[HSE06] wurtzite GaN with Sr on 4.17% of the cation sites and Ge on 4.17% of the cation sites, stress-free, one quasi-random Ga44Sr2Ge2N48 cell (remark: the same calculation in r2SCAN+rVV10 missed its lab check): εxx^∞ (x ⊥ c) = 5.17, εzz^∞ (z ∥ c) = 5.29
[r2SCAN on HSE06 geometries] beta-Ga2O3 in C2/m, Li on Ga's site next to interstitial H, charge +1, spin 1, on the Ga site with 4 O at a mean 1.84 Å, about Cs symmetry, nucleus: O with 1 Li at 1.88 Å and 2 Ga at 1.89 to 2.00 Å, with the most spin, mean of 2 alike: e²qQ/h for ¹⁷O = -10.4 MHz, Voronoi spin population of the atom = 0.724 electrons
[DD-PBE0 on HSE06 geometries] monoclinic HfO2 in P21/c, Ba on Hf's site next to a vacancy of O, charge +1, spin 1/2, on the O site with 3 Hf at a mean 2.08 Å, about C1 symmetry, nucleus: Hf with 7 O at 2.05 to 2.26 Å, 2.25 Å from the atom with the most spin (remark: this charge is never the stable one): Voronoi spin population of the atom = -0.007 electrons
[dielectric-dependent range-separated hybrid r2SCAN] an adatom of H on free-standing monolayer ZrNCl (β) (remark: depends on the cell's size; the same atoms are lower as another defect; such values missed their lab check): ε(0/+) − Ev = 2.91 eV, Ec − ε(0/+) = 0.97 eV, CTL (+1/0) w.r.t. vacuum = -5.06 eV, ε(-/0) − Ev = 3.57 eV, Ec − ε(-/0) = 0.31 eV, CTL (0/-1) w.r.t. vacuum = -4.40 eV
[r2SCAN] bare NiO(100) slab, recoil ejection of Ni from the surface, kick along the outward normal to the Ni atom, which has 5 Ni-O bonds to the surface and lies 0.01 Å below the highest atom, 1.38 nm² cell at 0 K (remark: not checked against measurements): E_removal (neutral Ni to infinite separation, unrelaxed) = 8.05 eV
[r2SCAN on HSE06 geometries] zinc blende GaAs, defect pair of gallium on the arsenic site and arsenic on the gallium site, charge -1, spin 1/2, about C3v symmetry, nucleus: As with 4 Ga at 2.45 to 2.46 Å, 3.93 Å from the atom with the most spin, mean of 6 alike (remark: this charge is never the stable one; the isotropic part lacks core polarization; in a test radical the isotropic part was over 25% off the all-electron value): ⁷⁵As isotropic hyperfine coupling constant a_iso = 70.0 MHz, ⁷⁵As anisotropic HFCC (A∥ − A_iso)/2 = 3.62 MHz
[r2SCAN] amorphous In-Ga-Zn oxide (In:Ga:Zn = 5:1:3), Zn atom (bonded to 4 O; 3.97 Å from the defect) at interstitial H (charge -1; as H on metal; nearest metals Zn at 1.7 Å, Zn at 1.9 Å, In at 2.3 Å, Ga at 2.4 Å and Zn at 3.1 Å) (remark: such values missed their lab check; a learned potential made the glass; usually not the lowest form at this charge): ⁶⁷Zn C_Q = 29.5 MHz, electric field gradient asymmetry parameter = 0.80
[DD-r2SCAN] 4H-SiC in P63mc, Ge on Si's site next to a vacancy of C, on the hexagonal site of Si and the quasi-cubic site of C, net spin 0 μB at charge 0 and 1 μB at charge -1, in a metastable form at charge -1 (remark: from an extrapolated curve; such barriers missed their lab check, and real ones can be far lower): ΔEb for electron capture, q = 0 (classical, from potential energy curves along the configuration coordinate) = 0.02 eV, ΔEb for hole capture, q = -1 (classical, from potential energy curves along the configuration coordinate) = 2.48 eV
[r2SCAN] diamond-cubic Ge, defect pair of substitutional tin and substitutional nitrogen, at the measured lattice, charge +1, C3v symmetry, local vibrational mode: the 2nd highest of 2, 2-fold degenerate: isotopic shift in harmonic frequency on replacing the defect's ¹⁴N with ¹⁵N = -12.2 cm-1
[HISS] tetragonal SrTiO3 in I4/mcm, Os on Ti's site, net spin 2 μB at charge 0 and 1 μB at charge -1 (remark: depends on the cell's size; may include a distortion of the host itself; such values missed their lab check): full width at half maximum of the emission band at 0 K for hole capture at charge -1 = 0.51 eV
[transition-state theory on PBEsol with r2SCAN+rVV10's prefactor] single aluminum adatom on copper (110) subjected to 3% in-plane biaxial compression (remark: not checked against measurements; the adatom is metastable, as it's lower once it enters or rearranges the surface; the prefactor is assumed, and may be tenfold off; only a scale, as the barrier is under 3 kT): surface-diffusion hop rate per path, lowest-barrier direction, 400 °C = 5.7e+11 s⁻¹
[r2SCAN on HSE06 geometries] BN in F-43m, Be on B's site next to a vacancy of N, charge +1, spin 1/2, about C3v symmetry, nucleus: B with 4 N at 1.55 to 1.57 Å, 2.57 Å from the atom with the most spin, mean of 3 alike, the higher in isotropic coupling's size of 2 such (remark: the sign means little, as η is near 1): nuclear quadrupole coupling constant of ¹¹B = 0.27 MHz
[ωB97M-V//ωB97X-D3(BJ)] reaction of BBr3 with CH3CH2OH to form BBr2OCH2CH3 and HBr in the gas phase: ΔrH(298 K) = -85.7 kJ mol⁻¹, free enthalpy of reaction ΔrG at 100 °C and 1 bar = -80.8 kJ mol⁻¹, free enthalpy of reaction ΔrG at 200 °C and 1 bar = -79.0 kJ mol⁻¹, free enthalpy of reaction ΔrG at 300 °C and 1 bar = -77.2 kJ mol⁻¹, free enthalpy of reaction ΔrG at 400 °C and 1 bar = -75.5 kJ mol⁻¹
[r2SCAN on r2SCAN+rVV10 geometries] β-Si3N4(0001) termination carrying 6.0 OH + 6.0 NH per nm², surface N atom (bonded to H and Si, and to O of the adsorbate; donating an H bond to O; 1.3 Å below the adsorbate-free surface's top heavy atom) beside adsorbed atomic O, coverage 0.67 per nm² (remark: the surface is metastable, as it has a lower form; a bond of the surface opens): Bader charge on N in the ground state = -1.09 e, net Bader charge of the core-ionized nitrogen atom, core-hole charge included = -0.95 e
[rev-vdW-DF2] Ir in place of one Ru atom in the top plane of the Al/Ru-terminated RuAl(110) surface: perpendicular height of iridium measured from the outermost atoms of the clean surface = -0.07 Å, Ir displacement from the ideal lattice site = 0.05 Å, Ir–Al nearest-neighbour distance = 2.56 Å, Ir–Ru nearest-neighbour distance = 2.96 Å, Bader net atomic charge Q(Ir) = -2.20 e, greatest distance moved by a host atom = 0.02 Å
[HSE06] α-Al2O3 in R-3c, defect pair of zinc on the aluminum site and yttrium on the aluminum site, charge +2, spin 3/2, about C1 symmetry, nucleus: O with 3 Al at 1.90 to 1.96 Å, 2.81 Å from the atom with the most spin (remark: the ground state is unsure): ¹⁷O A-tensor eigenvalue of smallest magnitude = 18.8 MHz, intermediate-magnitude principal value of the ¹⁷O hyperfine tensor = 19.9 MHz, largest-magnitude principal value of the ¹⁷O hyperfine tensor = -90.4 MHz, A_iso^core(¹⁷O) = 31.2 MHz
[PBEsol on rescaled r2SCAN geometries] trigonal Al3 Pt2 in P-3m1, free-standing 2.99 nm thick (10-10) film, 25 atomic layers, both faces Al-terminated: density of states at the Fermi level = 0.154 states/(eV atom)
[ωB97X-D3(BJ)] transition state for the gas-phase protolysis reaction Ti(CH3)Cl3 + HCOOH → Ti(HCOO)Cl3 + CH4, singlet path: imag. freq. (abs. value) = 1275 cm-1, net charge of the first reactant fragment from Hirshfeld population analysis = -0.05 e
[HSE06 on r2SCAN geometries] amorphous In-Zn oxide (In:Zn = 1:5), In atom (bonded to 5 O at 2.08 to 2.28 Å), defect-free, quenched sample 3 (remark: such values missed their lab check, which had only other elements; a learned potential made the glass): ¹¹⁵In C_Q = 370 MHz
[r2SCAN+rVV10 on rev-vdW-DF2 geometries] bare anatase TiO2(101), ordered monolayer of the carboxylic acid C12H25NO2 (R-COOH → RCOO* + H*, R = 11-aminoundecyl, H* on a surface anion), 3.45 molecules per nm², 2 per cell (remark: this kind of calculation missed its lab check; such changes were mostly too negative): ΔΦ (vacuum level shift, no band bending) = -1.07 eV
[binary-encounter-Bethe (BEB) theory on G0W0 levels//ωB97X-D3(BJ)] gaseous GeH2Cl, name: chlorogermyl radical (remark: not checked against measurements): total electron impact ionisation cross-section at 10 eV = 0.108 Å², total electron impact ionisation cross-section at 12 eV = 0.398 Å², total electron impact ionisation cross-section at 15 eV = 1.60 Å², total electron impact ionisation cross-section at 20 eV = 3.69 Å², total electron impact ionisation cross-section at 30 eV = 6.31 Å², total electron impact ionisation cross-section at 50 eV = 7.97 Å²
[ωB97M-V//r2SCAN+rVV10] bulk ZrF4 in C2/c, etch reaction ZrF4(s) + 3 H2O(g) → ZrF(OH)3(g) + 3 HF(g) (remark: only r2SCAN+rVV10 has a lab check's verdict): ΔE_rxn per atom removed (overall reaction) = 4.21 eV
[r2SCAN molecular dynamics] S-modified Mo(100) (7.6 S nm⁻² added to the bare surface), recoil ejection of S from the surface, kick along the outward normal to the S atom, which has 5 S-Mo bonds to the surface and is outermost, 0.79 nm² cell at 0 K (remark: this method missed its lab check on differences between elements' cohesive energies; from the kinematics of one elastic head-on hit from behind, so not a sputtering threshold): minimum incident He ion energy to reach the recoil threshold = 14.5 eV, minimum incident Ne ion energy to reach the recoil threshold = 6.03 eV, minimum incident Ar ion energy to reach the recoil threshold = 5.78 eV, minimum incident Kr ion energy to reach the recoil threshold = 7.14 eV, minimum incident Xe ion energy to reach the recoil threshold = 9.06 eV, minimum electron kinetic energy needed to reach the recoil threshold = 77.6 keV
[r2SCAN with half a core hole] amorphous oxide of In and Ga in the atomic ratio 2:1, O atom (neighbours Ga at 1.85 Å (which has 4 O), In at 2.07 Å (6 O), In at 2.18 Å (6 O), In at 2.39 Å (6 O)), defect-free, quenched sample 7, 1 eV broadening, energy scale calibrated to ZnO's measured peak (remark: not checked against measurements; a learned potential made the glass): oxygen K-edge photoabsorption cross section at peak 1 of 3 = 0.87 Mb, oxygen K-edge photoabsorption cross section at peak 2 of 3 = 1.06 Mb, O K-edge XANES peak cross-section (peak 3 of 3) = 0.38 Mb
[r2SCAN+rVV10] antipolar o-HfO2 (Pbca) doped with 6.25 cat.% La and with H on 3.12% of the anion sites, stress-free, one quasi-random Hf30La2O62H2 cell: average Bader charge of La = 2.12 e, average Bader charge of Hf = 2.72 e, average Bader charge of O = -1.36 e, average Bader charge of H = -0.63 e
[RPBE on r2SCAN+rVV10 geometries] capacitor stack at 0 V (film: wurtzite Al0.86B0.14N (0001), both electrodes: Ru (0001)), 8 cation planes thick, ordered alloy with zigzag chains of the rarer cation, hcp Ru strained to fit the film, single domain (remark: not checked against measurements; an interface reacted): Ez in the film (+z along the out-of-plane polarization) = 3.7 MV/cm
[PBEsol on HSE06 geometries] α-quartz SiO2 in P3221, technetium on the silicon site, charge -1, spin 2, about C2 symmetry, nucleus: Si with 4 O at 1.58 to 1.63 Å, 3.19 Å from the atom with the most spin, mean of 2 alike: Voronoi spin population of the atom = 0.015 electrons
[RPBE//rev-vdW-DF2] reaction Si3H8* → SiH3SiH2SiH2* + H* on Si-terminated NiSi2(111) precovered with 5.2 CH2CHCH2 per nm², 1.15 nm² cell (remark: the layer has a lower arrangement that the search missed; the surface itself rearranges; the search may have missed a lower arrangement of the layer; the barrier may be too low, as DFT didn't follow the whole path): energy of the activated complex relative to the reactant in the gas phase = 3.42 eV
[HISS] missing O atom near the interface of amorphous La2O3 with amorphous SiO2, 3.1 Å into the amorphous La2O3 from interface 1 (remark: one site in one model; shallow levels aren't counted; a lower structure may be missing): stable charge state at the a-La2O3 VBM = 2 e, stable defect charge for the Fermi level at the bottom of the conduction band of amorphous La2O3 = -1 e
[HSE06] α-GaN, defect pair of a hydrogen interstitial defect and silicon on the gallium site, net spin 1 μB at charge +1 and 0 μB at charge 0 (remark: one charge is never the lowest (negative U); the pair isn't bound at some charges; such energies were too low in their lab check): photon energy of vertical emission on electron capture at charge +1, if radiative = 0.63 eV, vertical photoionization energy for electron emission from charge state 0 = 2.99 eV, Eem for hole capture at q = 0 (vertical, if radiative) = 0.22 eV, vertical photoionization energy for hole emission from charge state +1 = 2.59 eV
[r2SCAN] 3 H added to a Si vacancy near the interface of a-SiO2 deposited on a-InGaZnO4, 1.8 Å into the amorphous SiO2 from interface 1 (remark: one site in one model; a metastable level in HSE06; includes a wider rearrangement of the stack; an unsure charge correction; the same calculation in HSE06 missed its lab check): 0/-1 CTL referenced to the VBM of amorphous InGaZnO4 = 0.49 eV
[DD-PBE0] interstitial F in amorphous InGaZnO4 of low density (5.53 g/cm³), mean over sites (remark: a learned potential made the glass; not checked against measurements; a lower hop is often missed; one hop doesn't show how mobile it is): lowest Em for one F hop, q = -1 = 1.15 eV